Crystal  Space group  System  Functional  Remark  Substitution energy E_sub [eV]
AgBaPdSb₂  Cmme, orthorhombic  Ge_{Sb} defect (4-fold site), 1 out of 12  r2SCAN  -  0.47
Pd₂Pt₅Y  Pbam, orthorhombic  Li_{Pd} defect, 1 out of 8  MACE-MPA-0 (machine-learned potential)  -  -0.80
GaRhSr₂  R3m, rhombohedral  Li_{Ga} defect, 1 out of 7  r2SCAN+SOC  doubtful: it includes the strain energy of another functional's geometry  1.31
AuInSe₃Sn  Cmcm, orthorhombic  Bi_{Sn} defect, 1 out of 6  PBEsol  doubtful  0.68
HfS₄Se₄Zr₃  P3, trigonal  P_{S} defect (next to 1 Hf and 2 Zr), 1 out of 12  LDA  doubtful: it includes the strain energy of another functional's geometry  2.30
Cd₃Mg₃S₂Te₄  P1, triclinic  Sb_{Te} defect (site 3 of 4), 1 out of 12  PBEsol  doubtful  1.77
TeSe2  -  Ta substituting for Te in a sheet, 1 in 16  AM05  doubtful: it includes the strain energy of another functional's geometry  -1.99
SrPd3Si  C2/m  Pt substituting for Pd (12-fold site), 1 in 18  r2SCAN  -  -0.35